First-principles data

Calculations on methoxo(methyl)bis(methylcyclopentadienyl)hafnium adsorbed on a full inhibitor layer of pyridine (bound by pyridine → C5H4N* + ½ H2; 4.7 per nm²), less one molecule per cell, on bare W(110) (1.48 nm² cell) with rev-vdW-DF2//r2SCAN+rVV10 (remark: not checked against measurements; the reference layer relaxed to a lower form) yield a non-dissociative adsorption energy (negative if bound) of -0.87 eV.

With r2SCAN+rVV10, we obtain for the (21-30) 180° domain wall in wurtzite ZnO (IDB* wall with one kink per 2.5 unit cells, moving by kink propagation, -2% biaxial strain in the basal plane) (remark: this method missed its lab check) an expansion across the domain wall of 9 pm.

With DD-PBE0 on HSE06 geometries, we obtain for an interstitial Fe atom (Fe_i) in GaN (gallium nitride) (charge +2, spin 2, about Cs symmetry, nucleus: N with 1 Fe at 1.93 Å and 4 Ga at 1.99 to 2.20 Å, 1.93 Å from the atom with the most spin) a ¹⁴N Fermi contact hyperfine constant of 4.44 MHz, a ¹⁴N anisotropic hyperfine constant b (A∥ = a + 2b) of 0.19 MHz, a CQ(¹⁴N) of -0.27 MHz and a spin density integrated over the atom's Voronoi cell of 0.191 electrons.

Calculations on Te-doped InP (F-43m, 7.3×10²⁰ cm⁻³, 3.7% of P sites substituted) (neutral dopant repeated periodically, cell clamped at the dopant-free r2SCAN+rVV10 lattice, SO coupling ignored) with r2SCAN (remark: the same calculation in HSE06 missed its lab check; the sampled k-points may miss some valleys) yield a Fermi energy EF above the valence-band maximum (VBM) of 2.014 eV, a shift of the absorption edge to higher energy of 1.025 eV, an electron conductivity effective mass of 0.275 mₑ and an unscreened plasma energy ħω_p of 1.91 eV.

With transition-state theory on HSE06-D3(BJ)//r2SCAN+rVV10, we obtain for the reaction O-H* + Hf(NEtMe)4 → O-Hf(NEtMe)3* + HNEtMe (Hf(NEtMe)4 = tetrakis(ethylmethylamido)hafnium) on Cu2O(100) with 5.6 bridging OH per nm² (a model of copper's native oxide) (1.43 nm² cell, gas at 10 Pa) (remark: r2SCAN+rVV10 missed its lab check on sticking probabilities; an upper limit; no saddle was found) a log10 of the fraction of impinging molecules that react at 250 °C of 0.0.

With HSE06 on r2SCAN geometries, we obtain for an O atom (bonded to 3 Ga; 2.62 Å from the defect) at interstitial H (charge +1; as a hydroxyl; nearest metals Ga at 2.4 Å, Ga at 2.4 Å, Zn at 2.4 Å, Ga at 2.7 Å and Zn at 2.8 Å) in non-crystalline In–Ga–Zn oxide with [In]:[Ga]:[Zn] = 1:2:1 (remark: such values missed their lab check; a learned potential made the glass) a ¹⁷O quadrupolar coupling constant C_Q of 4.62 MHz.

With r2SCAN, we obtain for an O atom (bonded to 1 Ga and 3 Zn; 2.00 Å from the defect) at interstitial H (charge -1; as a hydroxyl; nearest metals Zn at 2.3 Å, Zn at 2.4 Å, Ga at 2.4 Å, Zn at 2.7 Å and Zn at 2.9 Å) in non-crystalline In–Ga–Zn oxide with [In]:[Ga]:[Zn] = 1:3:6 (remark: such values missed their lab check; a learned potential made the glass; metals trap two of the electrons, and in HSE06 such forms are almost never as stable as charge +1) a ¹⁷O quadrupolar coupling constant C_Q of 2.30 MHz and a ηQ of 0.51.

Calculations on the reaction Ru(C6H6)(tmm)* → Ru(CH2C(CH)CH2)(C6H6)* + H* on Ru(0001) precovered with 12.6 O per nm² (1.59 nm² cell, tmm: trimethylenemethane) with rev-vdW-DF2 (remark: the barrier may be too low, as DFT didn't follow the whole path) yield a breaking C-H bond distance at the TS of 1.51 angstrom, an absolute value of the transition-state imaginary frequency, frozen slab of 574 1/cm, a net Bader charge on the adsorbate in the activated complex of 0.39 e and a zero-point energy correction to the forward activation energy of -0.20 eV.